Calculated properties

Ag1 Hf1 Pd1 Ti1 in P4mm, tetragonal / r²SCAN / states at the Fermi level per eV per atom of its element (Hf 5d): 0.48 / states at the Fermi level per eV per atom of its element (Ti 3d): 0.85 / states at the Fermi level per eV per atom of its element (Pd 4d): 0.095 / states at the Fermi level per eV per atom of its element (Ag 4d): 0.032
Ir1 Ni2 Sn4 in R-3m, rhombohedral / r²SCAN / states at the Fermi level per eV per atom of its element (Ir 5d): 0.44 / states at the Fermi level per eV per atom of its element (Ni 3d): 0.41 / states at the Fermi level per eV per atom of its element (Sn 5s): 0.053 / states at the Fermi level per eV per atom of its element (Sn 5p): 0.24
SrMg2InSn in I4mm / r²SCAN / states at the Fermi level per eV per atom of its element (Sr 4d): 0.23 / states at the Fermi level per eV per atom of its element (In 5s): 0.023 / states at the Fermi level per eV per atom of its element (In 5p): 0.56 / states at the Fermi level per eV per atom of its element (Sn 5s): 0.017 / states at the Fermi level per eV per atom of its element (Sn 5p): 0.20
CuPdTe2 in C2/m / r²SCAN / states at the Fermi level per eV per atom of its element (Cu 3d): 0.18 / states at the Fermi level per eV per atom of its element (Pd 4d): 0.32 / states at the Fermi level per eV per atom of its element (Te 5s): 0.024 / states at the Fermi level per eV per atom of its element (Te 5p): 0.55
Sc2 Sn4 Ti3 in P2_1/c, monoclinic / r²SCAN / states at the Fermi level per eV per atom of its element (Sc 3d): 0.56 / states at the Fermi level per eV per atom of its element (Ti 3d): 0.92 / states at the Fermi level per eV per atom of its element (Sn 5s): 0.007 / states at the Fermi level per eV per atom of its element (Sn 5p): 0.11
CaLa3Fe in Pm-3m / r²SCAN / states at the Fermi level per eV per atom of its element (Ca 3d): 0.45 / states at the Fermi level per eV per atom of its element (La 5d): 0.98 / states at the Fermi level per eV per atom of its element (La 4f): 0.10 / states at the Fermi level per eV per atom of its element (Fe 3d): 0.36
Ca4 Ga1 Ni3 in Pmm2, orthorhombic / r²SCAN / states at the Fermi level per eV per atom of its element (Ca 3d): 0.32 / states at the Fermi level per eV per atom of its element (Ni 3d): 0.57 / states at the Fermi level per eV per atom of its element (Ga 4s): 0.022 / states at the Fermi level per eV per atom of its element (Ga 4p): 0.75
Pd1 S4 Se2 Ta2 in C2/m, monoclinic / r²SCAN+rVV10 / states at the Fermi level per eV per atom of its element (Pd 4d): 0.061 / states at the Fermi level per eV per atom of its element (Ta 5d): 0.38 / states at the Fermi level per eV per atom of its element (Se 4p): 0.11 / states at the Fermi level per eV per atom of its element (S 3p): 0.052
Co2 N1 Sb1 Sr1 in Cmcm, orthorhombic / r²SCAN / states at the Fermi level per eV per atom of its element (Sr 4d): 0.092 / states at the Fermi level per eV per atom of its element (Co 3d): 0.42 / states at the Fermi level per eV per atom of its element (Sb 5s): 0.011 / states at the Fermi level per eV per atom of its element (Sb 5p): 0.18 / states at the Fermi level per eV per atom of its element (N 2p): 0.12
S1 Ti1 in I4_1md, tetragonal / r²SCAN / states at the Fermi level per eV per atom of its element (Ti 3d): 0.095 / states at the Fermi level per eV per atom of its element (S 3p): 0.003
As3 Bi1 La2 Ni4 in P-4m2, tetragonal / r²SCAN / states at the Fermi level per eV per atom of its element (As 4p): 0.30
Hf1 Mn2 Pt8 in C2/m, monoclinic / r²SCAN / states at the Fermi level per eV per atom of its element (Hf 5d): 0.46 / states at the Fermi level per eV per atom of its element (Mn 3d): 0.24 / states at the Fermi level per eV per atom of its element (Pt 5d): 0.58